Simulation summary

- 3C-SiC [F-43m], Co on C's site, charge +2, 1 unpaired electron, Co relaxed off the site, like an interstitial beside a vacancy, no free-carrier scattering, 1e20 defects/cm³: r2SCAN + T-matrix and Boltzmann transport (remark: this method missed its lab check on dopants that give free carriers; the defect's scattering is probably a little low; leaves out scattering by the defect's spin or reorientation; may not be converged in the phonon mesh; rough, as a distortion around the defect is nearly unstable) lattice thermal conductivity at 200 K 167 W/(m K), lattice thermal conductivity at 400 K 117 W/(m K), lattice thermal conductivity at 600 K 91.7 W/(m K)
- the gas-phase ligand exchange ScHCl2 + AlH3 → ScH2Cl + AlH2Cl: CCSD(T)//ωB97X-D3(BJ) (remark: not checked against measurements) reaction enthalpy at 298 K 67.5 kJ/mol